First-principles data

formula & symmetry & theory & result \\
\hline
Ti5Mn7 & P-3m1 & r2SCAN meta-GGA & ΔEf -0.10 eV/atom \\
half-Heusler LiMgBi & - & r²SCAN+rVV10 & shear modulus of elasticity 26 GPa; Young's modulus E 62 GPa \\